Q: What does DFT (r2SCAN) give for a (112̄0) slab of TiAlN₂ in R3̄m (film thickness 7.2 Å)?
A: The surface energy is 3.06 J/m².

Task: estimate the HISS result for a (112̄0) slab of NaBC in P6₃/mmc (film thickness 8.4 Å) (remark: doubtful: it includes the strain energy of another functional's geometry).
Answer: surface energy 1.50 J/m²